According to DFT-r2SCAN, the (121) surface plane of Pd4Pr3Ge4 (#71) has a surface energy per unit area of 1.01 J/m^2. At the DFT-r2SCAN level, the (114) surface plane of Cr5B3 (#140) (non-spin-polarized) shows a surface energy per unit area of 3.71 J/m^2.